First-principles data

* fluorosilicate glass (SiOF) with 7% F (modelled as Si36F8O68), one NO molecule, at one cell's bottleneck, in a ring of 7 Si and 7 O atoms, centred 2.09 Å from the nearest atom of the undisturbed glass, closest contact O to O 2.61 Å, at the transition state: r²SCAN+rVV10 (remark: the glass is a bond-switching model; the search can miss sites where the gas takes an electron or reacts) rigid-host harmonic ω_max of the guest 1980 cm⁻¹, ω_harm of the guest (2nd highest mode, fixed host) 260 cm⁻¹, 3rd highest harmonic normal-mode frequency of the gas species with the glass network fixed 200 cm⁻¹, 4th highest harmonic vibrational wavenumber of the guest in the rigid glass 180 cm⁻¹, 5th highest harmonic vibrational wavenumber of the guest in the rigid glass 160 cm⁻¹
* porous organosilicate glass (SiCOH) with two methyl groups to three Si (modelled as Si27C18O45H54), one triplet O2 molecule, at one cell's lowest site, centred 2.9 Å from the nearest atom of the undisturbed glass, closest contact O to H 2.65 Å, at rest: r²SCAN+rVV10 (remark: the glass is a bond-switching model; the search can miss sites where the gas takes an electron or reacts) rigid-host harmonic ω_max of the guest 1640 cm⁻¹, ω_harm of the guest (2nd highest mode, fixed host) 70 cm⁻¹, 3rd highest harmonic normal-mode frequency of the gas species with the glass network fixed 50 cm⁻¹, 4th highest harmonic vibrational wavenumber of the guest in the rigid glass 40 cm⁻¹, 5th highest harmonic vibrational wavenumber of the guest in the rigid glass 30 cm⁻¹
* a-Si:H with C_H = 10 at.% (simulation cell: H12Si108), one NH3 molecule, at rest in the lowest-energy site of one cell, centered 2.64 Å from the nearest atom of the pristine glass, shortest H–H contact 1.87 Å: r²SCAN+rVV10 (remark: a learned potential made the glass; bonds of the glass change; counted from a lower form of the glass) rigid-host harmonic ω_max of the guest 3400 cm⁻¹, ω_harm of the guest (2nd highest mode, fixed host) 3360 cm⁻¹, 3rd highest harmonic normal-mode frequency of the gas species with the glass network fixed 3280 cm⁻¹, 4th highest harmonic vibrational wavenumber of the guest in the rigid glass 1590 cm⁻¹, 5th highest harmonic vibrational wavenumber of the guest in the rigid glass 1560 cm⁻¹, 6th highest harmonic vibrational wavenumber of the guest in the rigid glass 1320 cm⁻¹
* Si42C10O64 model of amorphous silicon oxycarbide containing 9 at.% carbon and no hydrogen, one NH3 molecule, transition state with closest guest–host pair H···O at 2.17 Å, in one cell's bottleneck, bounded by a ring of 9 Si plus 9 O and centred 2.39 Å from the nearest atom of the glass without the guest: r²SCAN+rVV10 (remark: the glass is a bond-switching model; for the intact gas, which may also react with the glass) rigid-host harmonic ω_max of the guest 3580 cm⁻¹, ω_harm of the guest (2nd highest mode, fixed host) 3560 cm⁻¹, 3rd highest harmonic normal-mode frequency of the gas species with the glass network fixed 3450 cm⁻¹, 4th highest harmonic vibrational wavenumber of the guest in the rigid glass 1650 cm⁻¹, 5th highest harmonic vibrational wavenumber of the guest in the rigid glass 1640 cm⁻¹, 6th highest harmonic vibrational wavenumber of the guest in the rigid glass 1180 cm⁻¹
* phosphosilicate glass (PSG) with P:Si = 1:8 (Si32P4O74 model), one Xe atom, static structure, most stable location in one simulation box, center-to-nearest-atom distance in undisturbed glass: 3.25 Å, shortest contact: Xe···O 3.32 Å: r²SCAN+rVV10 (remark: the glass is a bond-switching model) rigid-host harmonic ω_max of the guest 60 cm⁻¹, ω_harm of the guest (2nd highest mode, fixed host) 40 cm⁻¹, 3rd highest harmonic normal-mode frequency of the gas species with the glass network fixed 30 cm⁻¹
* Si28B6P4O75 model of BPSG with three B and two P for every 14 Si, one H2O molecule, transition state of the bottleneck hop in one glass model, through a ring of 6 Si, 3 B, 1 P and 10 O, centred 1.98 Å from the closest atom of the undistorted host, tightest contact 1.77 Å from guest H to host O: r²SCAN+rVV10 (remark: the glass is a bond-switching model) 7th highest harmonic vibrational wavenumber of the guest in the rigid glass 300 cm⁻¹, 8th highest harmonic vibrational wavenumber of the guest in the rigid glass 150 cm⁻¹
* amorphous SiOCN containing 11 atomic percent hydrogen (modeled as Si40O40N18C10H14), one triplet O2 molecule, static structure, most stable location in one simulation box, center-to-nearest-atom distance in undisturbed glass: 3.26 Å, shortest contact: O···H 2.99 Å: r²SCAN+rVV10 (remark: the glass is a bond-switching model; the search can miss sites where the gas takes an electron or reacts) rigid-host harmonic ω_max of the guest 1640 cm⁻¹, ω_harm of the guest (2nd highest mode, fixed host) 80 cm⁻¹, 3rd highest harmonic normal-mode frequency of the gas species with the glass network fixed 70 cm⁻¹, 4th highest harmonic vibrational wavenumber of the guest in the rigid glass 60 cm⁻¹, 5th highest harmonic vibrational wavenumber of the guest in the rigid glass 40 cm⁻¹
* amorphous silicon nitride with 20 at.% incorporated H (SiN:H, simulated as Si44N62H26), one CH4 molecule, at rest in the lowest-energy site of one cell, centered 2.1 Å from the nearest atom of the pristine glass, shortest H–H contact 1.76 Å: r²SCAN+rVV10 (remark: the glass is a bond-switching model) rigid-host harmonic ω_max of the guest 3220 cm⁻¹, ω_harm of the guest (2nd highest mode, fixed host) 3180 cm⁻¹, 3rd highest harmonic normal-mode frequency of the gas species with the glass network fixed 3140 cm⁻¹, 4th highest harmonic vibrational wavenumber of the guest in the rigid glass 3030 cm⁻¹, 5th highest harmonic vibrational wavenumber of the guest in the rigid glass 1540 cm⁻¹, 6th highest harmonic vibrational wavenumber of the guest in the rigid glass 1530 cm⁻¹
* amorphous SiBCN containing 8 atomic percent hydrogen (modeled as Si28B24N54C8H10), one Ar atom, static structure, most stable location in one simulation box, center-to-nearest-atom distance in undisturbed glass: 3.04 Å, shortest contact: Ar···H 3.03 Å: r²SCAN+rVV10 (remark: the glass is a bond-switching model) rigid-host harmonic ω_max of the guest 80 cm⁻¹, ω_harm of the guest (2nd highest mode, fixed host) 30 cm⁻¹
* hydrogenated a-C containing 36 atom % H (C96H54 supercell), one NO molecule, static structure, most stable location in one simulation box, center-to-nearest-atom distance in undisturbed glass: 2.64 Å, shortest contact: N···H 2.37 Å: r²SCAN+rVV10 (remark: the glass is a bond-switching model; the search can miss sites where the gas takes an electron or reacts) rigid-host harmonic ω_max of the guest 1880 cm⁻¹, ω_harm of the guest (2nd highest mode, fixed host) 150 cm⁻¹, 3rd highest harmonic normal-mode frequency of the gas species with the glass network fixed 70 cm⁻¹, 4th highest harmonic vibrational wavenumber of the guest in the rigid glass 60 cm⁻¹, 5th highest harmonic vibrational wavenumber of the guest in the rigid glass 50 cm⁻¹, 6th highest harmonic vibrational wavenumber of the guest in the rigid glass 40 cm⁻¹
* hydrogenated amorphous silicon carbonitride (SiCN:H) with 21% H (modelled as Si46N32C26H28), one CH4 molecule, at one cell's bottleneck, in a ring of 7 Si, 5 C and 2 N atoms, centred 1.33 Å from the nearest atom of the undisturbed glass, closest contact H to H 1.50 Å, at the transition state: r²SCAN+rVV10 (remark: the glass is a bond-switching model; bonds of the glass change; for the intact gas, which may also react with the glass) 7th highest harmonic vibrational wavenumber of the guest in the rigid glass 1370 cm⁻¹, 8th highest harmonic vibrational wavenumber of the guest in the rigid glass 1350 cm⁻¹, 9th highest harmonic vibrational wavenumber of the guest in the rigid glass 1340 cm⁻¹, 10th highest harmonic vibrational wavenumber of the guest in the rigid glass 760 cm⁻¹, 11th highest harmonic vibrational wavenumber of the guest in the rigid glass 560 cm⁻¹, 12th highest harmonic vibrational wavenumber of the guest in the rigid glass 400 cm⁻¹
* hydrogenated amorphous silicon carbide (SiC:H) with 42% H (modelled as Si40C44H60), one CO molecule, at one cell's lowest site, centred 2.08 Å from the nearest atom of the undisturbed glass, closest contact C to H 2.01 Å, at rest: r²SCAN+rVV10 (remark: the glass is a bond-switching model; for the intact gas, which may also react with the glass) rigid-host harmonic ω_max of the guest 2130 cm⁻¹, ω_harm of the guest (2nd highest mode, fixed host) 310 cm⁻¹, 3rd highest harmonic normal-mode frequency of the gas species with the glass network fixed 200 cm⁻¹, 4th highest harmonic vibrational wavenumber of the guest in the rigid glass 160 cm⁻¹, 5th highest harmonic vibrational wavenumber of the guest in the rigid glass 100 cm⁻¹, 6th highest harmonic vibrational wavenumber of the guest in the rigid glass 90 cm⁻¹